First-principles data

In2TeS4 in I4/m, neutral In vacancy, 28-atom cell, from the pure elements by SCAN (remark: doubtful: it includes the strain energy of another functional's geometry) => E_form 3.9 eV
Hf2N2O (0 1 0) in P2_1/m, thickness t = 5.1 Å by BEEF-vdW => E_vac − E_VBM 4.2 eV
ordered W0.625Mo0.375 (10-10) in R32, thickness t = 4.1 Å by HISS => WF 4.4 eV
Ag5In3 in P3m1, neutral Ag vacancy (site 4 of 5), 32-atom cell by r2SCAN meta-GGA => average outward breathing displacement of the defect's nearest neighbours -0.047 Å, maximum host-atom displacement 0.175 Å